ordered MoS₀.₂₅Se₁.₇₅ in Pm, no. 6
functional: rVV10
hole effective mass m_h* harmonically averaged over directions: 0.906 m₀

Al₃PAsSb in P3m1, no. 156
functional: PBE+D3
hole effective mass m_h* harmonically averaged over directions: 0.246 m₀
shear modulus (VRH average): 38.12 GPa
Hill Young's modulus E_H: 95.72 GPa
elastic constant C11: 121.8 GPa
elastic constant C12: 38.74 GPa

Sc₄Al₃N₇ in Immm, no. 71, +2.4% biaxial strain in the (001) plane, other dimensions held
functional: GGA-PBEsol
hole effective mass m_h* harmonically averaged over directions: 0.454 m₀
ΔE vs. the undeformed cell: 18.95 meV atom⁻¹
mean biaxial stress (tension positive): 12.25 GPa

SnSi₂O₆ in C2, no. 5, on the lattice of GeSi2O6
functional: rVV10
hole effective mass m_h* harmonically averaged over directions: 2.484 m₀